When interstitial H in amorphous In-Ga-Zn oxide (In:Ga:Zn = 2:1:2) is calculated with HSE06 + transition-state theory with r2SCAN prefactors (remark: a learned potential made the glass; the activation energy is too high, to judge by measurements), the SD over samples of the activation energy for defect diffusion (charge +1, 100–400 °C) is 0.17 eV.
We ran DD-PBE0 + transition-state theory with r2SCAN prefactors on H at an interstitial site in amorphous In-Sn oxide (In:Sn = 9:1 at. ratio) (remark: a learned potential made the glass; the activation energy is too high, to judge by measurements on In-Ga-Zn oxides) and found that its SD over samples of the activation energy for defect diffusion (charge +1, 100–400 °C) is 0.17 eV.